Calculated properties

* (001)-oriented SrVO3/P4mm-PbTiO3/SrVO3 heterostructure with SrO-terminated electrodes under short-circuit boundary conditions, abrupt interfaces, cubic-phase perovskite SrVO3 strained to match a single-domain, TiO2-terminated film of 17 cation planes: LDA on r²SCAN+rVV10 geometries (remark: not checked against measurements; sensitive to spin; carriers spilled into the film in r2SCAN+rVV10, so barriers and fields reflect a pinned band edge, not the interface) out-of-plane electric field Ez inside the film (negative if antiparallel to P) -3.5 MV/cm
* shorted thin-film capacitor of wurtzite-structured GaN(0001) with N-terminated NbN(111) as top and bottom electrodes, single-domain slab with 8 cation planes, NbN in the NaCl structure strained to fit it, atomically abrupt interfaces: self-consistent HSE06 on r²SCAN+rVV10 geometries (remark: not checked against measurements; a hybrid is unreliable in the metal) out-of-plane electric field Ez inside the film (negative if antiparallel to P) -2.4 MV/cm
* a shorted capacitor of tetragonal (P4mm) BaTiO3 (001) between Ir(001) electrodes, 17 cation planes thick, ending in TiO2, fcc Ir strained to fit the film, abrupt single-domain model: PBEsol on r²SCAN+rVV10 geometries (remark: not checked against measurements; carriers spilled into the film in r2SCAN+rVV10, so barriers and fields reflect a pinned band edge, not the interface) out-of-plane electric field Ez inside the film (negative if antiparallel to P) -1.8 MV/cm
* shorted MFM stack of RuAl(110)/o-ZrO2(001) (Pca21)/RuAl(110), 8 cation monolayers, single-domain state, abrupt contacts to CsCl-type RuAl strained onto the film, P defined relative to centrosymmetric cubic fluorite: LDA on r²SCAN+rVV10 geometries (remark: not checked against measurements) out-of-plane electric field Ez inside the film (negative if antiparallel to P) 1.0 MV/cm
* a shorted capacitor of polar (Pca21) HfO2 (001) between B-ended TiB2(0001) electrodes, 8 cation planes thick, AlB2-type TiB2 strained to fit the film, abrupt single-domain model, polarization counted from cubic fluorite: PBEsol on r²SCAN+rVV10 geometries (remark: not checked against measurements) out-of-plane electric field Ez inside the film (negative if antiparallel to P) 2.7 MV/cm
* a shorted capacitor of wurtzite AlN (0001) between Pd(111) electrodes, 8 cation planes thick, fcc Pd strained to fit the film, abrupt single-domain model: TASK on r²SCAN+rVV10 geometries (remark: not checked against measurements) out-of-plane electric field Ez inside the film (negative if antiparallel to P) -2.5 MV/cm
* wurtzite-phase Al0.67Sc0.33N(0001) layer between two aluminum (111) contacts held at the same potential, single-domain ordered-alloy slab with 6 cation planes, minority cations forming zigzag chains, fcc aluminum strained to fit the slab, atomically abrupt interfaces: RPBE on r²SCAN+rVV10 geometries (remark: not checked against measurements; the film is so thin that its interfaces distort its middle; an electrode reconstructed) out-of-plane electric field Ez inside the film (negative if antiparallel to P) 1.4 MV/cm
* a shorted capacitor of polar (Pca21) ZrO2 (111) between W(111) electrodes, 6 cation planes thick, bcc W strained to fit the film, abrupt single-domain model, polarization counted from cubic fluorite: LDA on r²SCAN+rVV10 geometries (remark: not checked against measurements; the electrode is strained by up to 7.2%) out-of-plane electric field Ez inside the film (negative if antiparallel to P) 1.1 MV/cm
* a shorted capacitor of wurtzite Al0.75Sc0.25N (0001) between Hf(0001) electrodes, 8 cation planes thick, ordered alloy with zigzag chains of the rarer cation, hcp Hf strained to fit the film, single domain: LDA on r²SCAN+rVV10 geometries (remark: not checked against measurements; an interface reacted) out-of-plane electric field Ez inside the film (negative if antiparallel to P) 3.9 MV/cm
* a shorted capacitor of polar (Pca21) Hf0.5Zr0.5O2 (001) between W(110) electrodes, 8 cation planes thick, ordered alloy, bcc W strained to fit the film, abrupt single-domain model, polarization counted from cubic fluorite, with Nb in place of all the outermost cations and 1/2 O added for each outermost cation at its top interface, polarized toward the top interface: RPBE on r²SCAN+rVV10 geometries (remark: not checked against measurements) out-of-plane electric field Ez inside the film (negative if antiparallel to P) -0.1 MV/cm
* a shorted capacitor of polar (Pca21) Hf0.5Zr0.5O2 (111) between Ag(111) electrodes, 6 cation planes thick, ordered alloy, fcc Ag strained to fit the film, abrupt single-domain model, polarization counted from cubic fluorite: PBEsol on r²SCAN+rVV10 geometries (remark: not checked against measurements; the electrode is strained by up to 6.6%; an electrode reconstructed) out-of-plane electric field Ez inside the film (negative if antiparallel to P) -4.4 MV/cm
* t-KNbO3(001) (space group P4mm) between TiN(001) electrodes in short circuit, 17 cation planes thick, ending in NbO2, rock-salt TiN strained to fit the film, abrupt single-domain model: r²SCAN+rVV10 (remark: not checked against measurements; the electrode is strained by up to 6.0%; sensitive to the k-mesh; carriers spilled into the film in r2SCAN+rVV10, so barriers and fields reflect a pinned band edge, not the interface) out-of-plane electric field Ez inside the film (negative if antiparallel to P) -0.1 MV/cm
* polar orthorhombic HfO2(111) thin film (space group Pca2_1) with silicon-terminated CoSi2(111) top and bottom electrodes shorted together, 6-cation-plane slab, CoSi2 in the fluorite structure epitaxially strained to the slab, atomically abrupt contacts, no domain walls, zero of polarization at cubic fluorite: RPBE on r²SCAN+rVV10 geometries (remark: not checked against measurements; the electrode is strained by up to 5.3%) out-of-plane electric field Ez inside the film (negative if antiparallel to P) 1.9 MV/cm
* a shorted capacitor of polar (Pca21) Hf0.5Zr0.5O2 (001) between Si-ended CoSi2(001) electrodes, 12 cation planes thick, ordered alloy, fluorite-type CoSi2 strained to fit the film, abrupt single-domain model, polarization counted from cubic fluorite: RPBE on r²SCAN+rVV10 geometries (remark: not checked against measurements; the electrode is strained by up to 5.1%) out-of-plane electric field Ez inside the film (negative if antiparallel to P) -0.1 MV/cm
* short-circuited Mo(110)/Hf0.5Zr0.5O2(001)/Mo(110) capacitor with a polar Pca2_1 film, 8 cation planes thick, ordered alloy, bcc Mo strained to fit the film, single domain, polarization counted from cubic fluorite, with Si in place of all the outermost cations at its top interface, polarized away from the top interface: LDA on r²SCAN+rVV10 geometries (remark: not checked against measurements) out-of-plane electric field Ez inside the film (negative if antiparallel to P) -0.2 MV/cm
* a shorted capacitor of wurtzite Al0.67Sc0.33N (0001) between Zr-ended ZrB2(0001) electrodes, 8 cation planes thick, ordered alloy with zigzag chains of the rarer cation, AlB2-type ZrB2 strained to fit the film, abrupt single-domain model: PBEsol in Quantum ESPRESSO on r²SCAN+rVV10 geometries (remark: not checked against measurements; carriers spilled into the film in r2SCAN+rVV10, so barriers and fields reflect a pinned band edge, not the interface) out-of-plane electric field Ez inside the film (negative if antiparallel to P) 7.7 MV/cm
* ferroelectric Pca2_1 Hf0.5Zr0.5O2(001) film sandwiched between Ti-terminated TiN(111) electrodes under short-circuit conditions, 8 cation planes thick, ordered alloy, rock-salt TiN strained to fit the film, abrupt single-domain model, polarization counted from cubic fluorite, with Ti in place of all the outermost cations at its top interface, polarized toward the top interface: PBEsol on r²SCAN+rVV10 geometries (remark: not checked against measurements; sensitive to spin; the film became distorted at an interface) out-of-plane electric field Ez inside the film (negative if antiparallel to P) -1.0 MV/cm
* shorted capacitor of (0001)-oriented wurtzite-type AlN with (001)-oriented, RuO2-terminated SrRuO3 electrodes, 8 cation planes thick, cubic perovskite SrRuO3 strained to fit the film, single domain: RPBE on r²SCAN+rVV10 geometries (remark: not checked against measurements; an electrode reconstructed; an interface reacted; sensitive to spin) out-of-plane electric field Ez inside the film (negative if antiparallel to P) -4.6 MV/cm
* shorted MFM stack of NbN(110)/o-Hf0.5Zr0.5O2(001) (Pca21)/NbN(110), d = 8 cation planes, ordered cation sublattice, B1-phase NbN strained to be commensurate with the film, one domain, abrupt junctions, P referred to the cubic fluorite parent phase: RPBE on r²SCAN+rVV10 geometries (remark: not checked against measurements) out-of-plane electric field Ez inside the film (negative if antiparallel to P) -7.0 MV/cm
* short-circuited capacitor of tetragonal P4mm BaTiO3(001) with Ni-terminated NiAl(001) electrodes, BaO-terminated film of 17 cation planes, NiAl electrodes (CsCl structure) coherently strained to the film, sharp interfaces, monodomain: LDA on r²SCAN+rVV10 geometries (remark: not checked against measurements; a band edge may be pinned at the Fermi level) out-of-plane electric field Ez inside the film (negative if antiparallel to P) -0.7 MV/cm
* short-circuited capacitor of tetragonal P4mm BaTiO3(001) with Rh-terminated RhAl(001) electrodes, TiO2-terminated film of 17 cation planes, RhAl electrodes (CsCl structure) coherently strained to the film, sharp interfaces, monodomain: r²SCAN+rVV10 (remark: not checked against measurements; the electrode is strained by up to 5.7%; carriers spilled into the film in r2SCAN+rVV10, so barriers and fields reflect a pinned band edge, not the interface) out-of-plane electric field Ez inside the film (negative if antiparallel to P) -1.6 MV/cm
* a shorted capacitor of wurtzite AlN (0001) between Nb(110) electrodes, 8 cation planes thick, bcc Nb strained to fit the film, abrupt single-domain model: RPBE on r²SCAN+rVV10 geometries (remark: not checked against measurements) out-of-plane electric field Ez inside the film (negative if antiparallel to P) 2.8 MV/cm
* wurtzite-phase AlN(0001) layer between two rhodium (001) contacts held at the same potential, 8-cation-layer film, fcc Rh electrodes strained to the film's lattice, monodomain, sharp interfaces: TASK on r²SCAN+rVV10 geometries (remark: not checked against measurements) out-of-plane electric field Ez inside the film (negative if antiparallel to P) -0.4 MV/cm
* short-circuited Pt(111)/ZrO2(001)/Pt(111) capacitor with a polar Pca2_1 film, 8 cation layers thick, fcc Pt strained to match the film, abrupt interfaces, single domain, polarization referenced to cubic fluorite: RPBE on r²SCAN+rVV10 geometries (remark: not checked against measurements; the electrode is strained by up to 5.3%; an electrode reconstructed) out-of-plane electric field Ez inside the film (negative if antiparallel to P) 0.5 MV/cm